We ran HSE06 on the vacancy-fluorine pair (V(O)–F(O)) in theta-aluminium oxide (charge 0, spin 1/2, on the O site with 3 Al at a mean 1.83 Å and the O site with 3 Al at a mean 1.79 Å, about C1 symmetry, nucleus: O with 3 Al at 1.78 to 1.84 Å, 3.39 Å from the atom with the most spin) and found that its p-projected spin magnetization within the atom's PAW sphere is 0.016 electrons. When an In atom (bonded to 5 O; to 6 O without the defect; 2.50 Å from the defect) at an O vacancy (charge 0; the missing O was bonded to 2 In and 2 Zn; nearest metals Zn at 1.4 Å, In at 1.8 Å, Zn at 1.9 Å, In at 2.5 Å and In at 3.5 Å) in amorphous oxide with a metal composition of In:Ga:Zn = 2:1:3 is calculated with LAK on r²SCAN geometries (remark: such values missed their lab check, which had only other elements; a learned potential made the glass), the ¹¹⁵In quadrupole coupling C_Q (eQV_zz/h) is 159 MHz. We ran DD-r²SCAN + one-dimensional multiphonon theory with HSE06 coupling on a rhenium dopant on a zinc site (Re(Zn)) in zinc monoxide (μ_tot(q = +4) = 1 μB, μ_tot(q = +3) = 2 μB) (remark: an unsure charge correction; the carrier changes its orbital on the way; from an extrapolated curve; other routes probably dominate; such values missed their lab check badly, and real capture can be far faster) and found that its σ_n (direct multiphonon, 300 K, q = +4) is 2.2e-24 cm². We ran HSE06 on an O vacancy whose neighbors include 2 N in place of 2 O, near the interface of a-Al2O3 on a-SiO2 (at a depth of 1.2 Å in amorphous Al2O3 from interface 1) (remark: one site in one model; this method missed its lab check) and found that its isotropic hyperfine coupling constant A_iso of the 27Al nucleus with the most spin density, charge state -1 is 657.9 MHz. When an In atom (bonded to 5 O; 3.14 Å from the defect) at interstitial H (charge +1; as a hydroxyl; nearest metals Ga at 2.5 Å, In at 2.7 Å, Zn at 2.8 Å, Ga at 3.1 Å and In at 3.1 Å) in amorphous oxide with a metal composition of In:Ga:Zn = 3:2:1 is calculated with r2SCAN (remark: such values missed their lab check, which had only other elements; a learned potential made the glass; includes a lasting rearrangement of the glass), the ¹¹⁵In quadrupole coupling C_Q (eQV_zz/h) is 267 MHz and the asymmetry parameter η of the electric field gradient tensor is 0.40. We ran PBEsol ΔSCF on r²SCAN+rVV10 geometries on a surface N atom (bonded to 3 Ga, and to W of the adsorbate; 0.1 Å above the adsorbate-free surface's top heavy atom) beside intact adsorbed WF6 on bare (10-10) face of GaN (surface coverage 1.01 nm⁻²) (remark: its lab check passed, but had no case like this; partly dissociated, with a bond stretched by over 18%) and found that its N 1s core-level binding energy (CLBE, from the surface's pre-adsorption vacuum level, aligned to one measured peak) is 402.80 eV and its N 1s relative binding energy (substrate line set to zero) is 0.72 eV. We ran r²SCAN ΔSCF on r²SCAN+rVV10 geometries on an O atom (bonded to C; O-C 1.15 Å) of intact adsorbed Mo(CO)6 on bare MgO(100) (coverage 0.71 per nm²) (remark: its lab check passed, but had no case like this; a bond of the surface opens) and found that its O 1s core-level binding energy (CLBE, from the surface's pre-adsorption vacuum level, aligned to one measured peak) is 537.32 eV, its O 1s relative binding energy (substrate line set to zero) is 3.45 eV, its initial-state term of ΔE_B(O 1s) relative to the substrate line is 3.55 eV and its final-state (screening) contribution to the O 1s binding energy shift from the substrate line is -0.10 eV. When the reaction Ti(CH3)Cl3* → Ti(CH2)Cl3* + H* on Al-terminated γ-TiAl(110) precovered with 8.8 H per nm² (cell cross-section 1.37 nm^2) is calculated with optB88-vdW//rev-vdW-DF2 (remark: the same calculation in rev-vdW-DF2 missed its lab check on clean surfaces' barriers), the E_TS − E_IS, with the adsorbed reactant as initial state is 1.28 eV, the saddle-point energy with respect to the gaseous reactant is -1.27 eV and the difference in gas-referenced transition-state energy between the covered and clean surfaces (covered − clean) is -0.30 eV.